DFT results

Task: estimate the DFT-r2SCAN result for La2O5Sn (Pnma).
Answer: density ρ 6.04 g/cm^3, E_compound − E_competing phases 47 meV atom⁻¹ and cohesive energy (E_coh) 6.20 eV per atom

Task: estimate the DFT-r2SCAN result for Fe8MnSb8Ta6Ti (F-43m).
Answer: density ρ 10.47 g/cm^3, E_compound − E_competing phases 51 meV atom⁻¹, cohesive energy (E_coh) 4.88 eV per atom and total DOS at the Fermi energy 0.36 per eV per atom

Task: estimate the DFT-r2SCAN result for pyrite-type P2Si.
Answer: density ρ 3.19 g/cm^3, E_compound − E_competing phases 14 meV atom⁻¹, cohesive energy (E_coh) 3.96 eV per atom and total DOS at the Fermi energy 0.12 per eV per atom

Task: estimate the r2SCAN+U result for O9Ta2V4 (C2/c).
Answer: density ρ 7.06 g/cm^3 and E_compound − E_competing phases 39 meV atom⁻¹

Q: What does r2SCAN+rVV10 give for CrCuPbS3 (Cmcm)?
A: The density ρ is 6.33 g/cm^3, the E_compound − E_competing phases is 65 meV atom⁻¹ and the cohesive energy (E_coh) is 4.05 eV per atom.

Q: What does DFT-r2SCAN give for Sr3LaGe4O12 (Im-3m)?
A: The density ρ is 6.37 g/cm^3, the E_compound − E_competing phases is 102 meV atom⁻¹, the cohesive energy (E_coh) is 5.41 eV per atom and the total DOS at the Fermi energy is 0.04 per eV per atom.

Task: estimate the DFT-r2SCAN result for NiPd3Si4 (P21/m).
Answer: density ρ 7.22 g/cm^3, E_compound − E_competing phases 37 meV atom⁻¹, cohesive energy (E_coh) 4.93 eV per atom and total DOS at the Fermi energy 0.26 per eV per atom

Q: What does DFT-r2SCAN give for AgPd2Zn (P4/mmm)?
A: The density ρ is 10.67 g/cm^3, the E_compound − E_competing phases is -9 meV atom⁻¹, the cohesive energy (E_coh) is 3.51 eV per atom and the total DOS at the Fermi energy is 0.23 per eV per atom.